Computed values

oxygen vacancy with 2 incorporated hydrogen atoms near the interface of amorphous Al2O3 on amorphous SiO2 (1.7 Å into the a-SiO2 from interface 1) was studied in HISS (remark: one site in one model; a metastable level in HSE06; the same calculation in HSE06 missed its lab check), where its thermodynamic transition level ε(+2/+1) relative to the valence band maximum of amorphous Al2O3 equals 6.37 eV and its thermodynamic transition level ε(+1/0) relative to the valence band maximum of amorphous Al2O3 equals 2.43 eV.